{"compound": "Si substituting for Ru at the Σ9 (221)[1-10] symmetric tilt grain boundary in CsCl-type RuAl", "system": "1.25 solute atoms per nm²", "method": "GGA-PBEsol", "remark": "not checked against measurements", "segregation energy at the most favourable site relative to the corresponding bulk RuAl site, negative if bound [eV]": -1.51}